Cu1 Lu2 O6 Sc1 [P-1]
functional: DFT-r2SCAN
enthalpy of mixing ΔH_mix from the P-1 end members Lu3CuO6 and Sc3CuO6: -8.633 meV atom⁻¹

Nb1 Se6 Zr2 [C2/m]
functional: r²SCAN+SOC
remark: doubtful: it includes the strain energy of another functional's geometry
formation enthalpy: -1.33 eV/atom

(010)-oriented Br1 I2 Na3 surface [Immm], 9.4 Å slab
functional: DFT-r2SCAN
valence band maximum below the vacuum level: 6.06 eV

Sr3Lu4O9 [R3], Y substituting for Lu (site 3 of 4), 1 in 8
functional: DFT-HSE06
calculated widest band gap in the vicinity of the Fermi level: 5.016 eV
calculated occupied-unoccupied gap: 5.016 eV

Ca1 Ga2 Ni2 [P4/nmm]
functional: PET-OMat-S (machine-learned potential)
remark: without LO-TO splitting
highest optical phonon frequency at Γ: 236 cm-1

In4Al2P5As [Cm], N substituting for P (site 3 of 5), 1 in 15
functional: DFT-HSE06
calculated widest band gap in the vicinity of the Fermi level: 1.524 eV
calculated occupied-unoccupied gap: 1.524 eV

(100)-oriented Al2 S3 surface [C2/m], 22.3 Å slab
functional: DFT-HSE06
valence band maximum below the vacuum level: 6.86 eV

(100)-oriented Co2 Ni4 Pt1 surface [Imm2], 5.1 Å slab
functional: WC
remark: doubtful: it includes the strain energy of another functional's geometry
γ_surf: 2.85 J m-2

CaTi2O4-type MgAl2O4, magnesium-site vanadium, site fraction 1/10
functional: DFT-PBEsol
total spin moment per cell: 3 μ_B
highest spin moment of any atom: 2.254 μ_B

NaMnSi2O6 [C2/c], Ni substituting for Mn, 1 in 4
functional: DFT-HSE06
ΔE_sub: 2.07 eV

C1 Ge2 Si9 [Cm], point defect Si_{Ge}^{0} (site 1 of 2), calculated in a cell of 48 atoms
functional: r²SCAN+rVV10
calculated widest band gap in the vicinity of the Fermi level: 0.530 eV
calculated occupied-unoccupied gap: 0.530 eV

Mg1 Ni1 Ti1 [P4/nmm]
functional: PET-OMat-S (machine-learned potential)
G_VRH: 41.54 GPa
Young's modulus (Voigt–Reuss–Hill average): 104.4 GPa
c11: 141.8 GPa
c12: 56.55 GPa
c13: 49.27 GPa
c33: 80.30 GPa

(100)-oriented Al1 Ga1 Pt2 Sr1 surface [I-4m2], 8.4 Å slab
functional: r²SCAN+SOC
electronic density of states near the Fermi level (within about 0.2 eV): 0.441 states/eV per atom

(11-20)-oriented Hg1 S2 Se1 Zn2 surface [R3m], 5.9 Å slab
functional: DFT-PBEsol
γ_surf: 0.29 J m-2

(110)-oriented Mn2 Nb1 Zr1 surface [Fm-3m], 8.7 Å slab
functional: DFT (LDA)
remark: doubtful: the result may owe much to the strain of another method's geometry
net magnetization: 0.81 Bohr magnetons per atom

Cs2NiCl5 [I4mm], (100) surface, 18.0 Å film
functional: DFT-PBEsol
γ_surf: 0.12 J m-2

Ba1 Ni2 Pb6 Sr1 [Amm2]
functional: DFT-r2SCAN
cell volume per atom: 27.7 A^3/atom

Ag2 La2 Si1 Sn1 [P3m1]
functional: DFT-HSE06
electronic density of states near the Fermi level (within about 0.4 eV): 0.175 states/eV per atom

Mg1 Te2 Zn1, film with its surfaces parallel to the (110) planes, thickness ~11 Å, Se replacing the outermost Te atoms
functional: HISS
calculated band gap: 2.97 eV

La1 Mg6 Y1 [P4/mmm]
functional: DFT-PBEsol
bulk modulus B_0: 40 GPa

(110)-oriented Cr4 Fe1 Nb5 surface [P4/mmm], 6.5 Å slab
functional: DFT-PBEsol
electronic density of states near the Fermi level (within about 0.2 eV): 1.164 states/eV per atom
spin polarization near the Fermi level: -7.95 %
highest spin moment of any atom: 1.473 μ_B

Ag4 Ba2 Ge3 Sn1 [Amm2]
functional: DFT-r2SCAN
bulk modulus B_0: 61 GPa

In1 O1 Sc3 [Pm-3m]
functional: DFT-r2SCAN
electronic density of states near the Fermi level (within about 0.4 eV): 0.691 states/eV per atom

Mo2 Nb2 W3 [R-3m], point defect W_{Nb}^{0}, relative to the pure elements, supercell of 28 atoms
functional: DFT-HSE06
remark: doubtful: it includes the strain energy of another functional's geometry
formation energy E_f: 0.31 eV